We ran r²SCAN+rVV10 on trigonal HfTe2(0001) grown on tetragonal TeO2(110) and found that its closest atomic contact across the interface is 3.53 Å and its interface dipole potential step ΔV is 0.01 eV. We ran DFT-r2SCAN on the TaMoN/β-Ga2O3(100) interface and found that its interfacial energy σ is -1.94 J m⁻². When Fe(110)/Si2N2O(010) (sinoite type) is calculated with r²SCAN+rVV10 (remark: this method failed its lab check), the interface separation energy is 2.53 J m⁻², the interfacial work of adhesion (bounded above by 2γ of the metal) is 2.53 J m⁻² and the contact angle is 96 degrees. We ran r²SCAN+rVV10 on hexagonal MoSe2(0001) grown on rhombohedral MgAl2Se4(0001) and found that its work of separation per unit area is 0.24 J m⁻², its closest atomic contact across the interface is 3.67 Å and its interface dipole potential step ΔV is 0.10 eV. We ran r²SCAN+rVV10 on CuAu(101)/AlN(11−20) (wurtzite type) (remark: this method failed its lab check) and found that its interface separation energy is 1.97 J m⁻², its interfacial work of adhesion (bounded above by 2γ of the metal) is 1.97 J m⁻² and its contact angle is 66 degrees. When hexagonal TaSi2(10-10) grown on orthorhombic LaInO3(100) is calculated with r²SCAN+rVV10 (remark: this method failed a lab check: work of separation), the work of separation per unit area is 2.32 J m⁻². When δ-Ni2Si(101) grown on hexagonal InN(10-10) is calculated with r²SCAN+rVV10 (remark: this method failed a lab check: work of separation), the work of separation per unit area is 2.60 J m⁻². When WSi2N4/TiNBr bilayer is calculated with r²SCAN+rVV10 with HSE06 band edges (remark: unreliable, as it has next to no gap), the CBM of WSi2N4 relative to TiNBr is 1.951 eV. When hexagonal Hf3Al3C5(0001) grown on cubic RbMnF3(111) is calculated with r²SCAN+rVV10, the closest atomic contact across the interface is 1.69 Å and the interface dipole potential step ΔV is -2.00 eV. When F-43m SiGe(110) on P63/mmc MoS2(0001) is calculated with r²SCAN+rVV10, the work of separation per unit area is 0.27 J m⁻², the closest atomic contact across the interface is 3.08 Å and the interface dipole potential step ΔV is -0.16 eV. We ran r²SCAN+rVV10 with HSE06 band edges on tetragonal Ni3P(100) on top of cubic SnF3(100) (remark: this method failed a lab check: a barrier's change between two metals on one substrate) and found that its Schottky barrier to the conduction band is 1.17 eV and its Schottky barrier to the valence band is 2.80 eV. When Ge/In0.1875Ga0.8125As0.0625P0.9375 on Ge(110) is calculated with HSE06 + SOC (remark: this method failed a lab check: barrier for electrons), the CBM of In0.1875Ga0.8125As0.0625P0.9375 relative to Ge is 0.225 eV. We ran r²SCAN+rVV10 on Cmcm ScGe2(010) on Fdd2 Ag2O3(010) (remark: this method failed a lab check: work of separation) and found that its work of separation per unit area is 8.90 J m⁻². We ran DFT-r2SCAN on Zn on amorphous HfSiO4 (remark: a learned potential made the glass) and found that its vacuum WF of the gate electrode with the dielectric removed is 4.178 eV and its unrelaxed Wad is 0.463 J m⁻². When cubic HfRu(110) grown on rhombohedral BiFeO3(11-20) is calculated with r²SCAN+rVV10 (remark: this method failed a lab check: work of separation), the work of separation per unit area is 3.85 J m⁻². We ran r²SCAN with HSE06 band edges on largely disordered W3La in contact with a-ZrO2 (remark: a learned potential made the glass; doubtful) and found that its Schottky barrier to the valence band is 4.357 eV. When the Y2C/4H-SiC(0001) interface is calculated with r²SCAN with HSE06 band edges (remark: this method failed its lab check), the Schottky barrier to the conduction band is 1.99 eV and the Schottky barrier to the valence band is 1.14 eV. We ran dielectric-dependent PBE0 on a-Si0.8Al0.2O1.9/Si (remark: a learned potential made the glass; this method failed its lab check) and found that its calculated insulator band gap is 8.976 eV. We ran r²SCAN+rVV10 with HSE06 band edges on Ru(0001) on SrF2(111) (fluorite structure) and found that its Schottky barrier to the conduction band is 3.61 eV. We ran r²SCAN+rVV10 on tetragonal Rb2HgO2(001) grown on cubic MgSe2(100) and found that its work of separation per unit area is 0.18 J m⁻², its closest atomic contact across the interface is 3.57 Å and its interface dipole potential step ΔV is -0.78 eV. When Cr(110)/TaN-terminated TaN(11−21) (ε-TaN structure) is calculated with r²SCAN+rVV10, the interface separation energy is 3.49 J m⁻², the interfacial work of adhesion (bounded above by 2γ of the metal) is 3.49 J m⁻², the contact angle is 84 degrees and the equilibrium interface separation deq is 2.07 Å. When Pb(111) on HfSi2(101) (C49 structure) is calculated with r²SCAN+rVV10, the interface separation energy is 1.25 J m⁻², the interfacial work of adhesion (bounded above by 2γ of the metal) is 0.93 J m⁻², the contact angle is 0 degrees and the equilibrium interface separation deq is 2.23 Å. We ran r²SCAN+rVV10 on rhombohedral Bi(0001) grown on GaSe(0001) (P63/mmc) (remark: this method failed a lab check: work of separation) and found that its work of separation per unit area is 0.23 J m⁻². When tetragonal AlGaAs2(112) [zincblende (110)] grown on tetragonal ZnSnP2(110), lattice match 3 is calculated with r²SCAN+rVV10, the work of separation per unit interface area is 1.89 J m⁻², the minimum atom–atom separation across the interface is 2.35 Å and the interfacial dipole shift is -0.06 eV.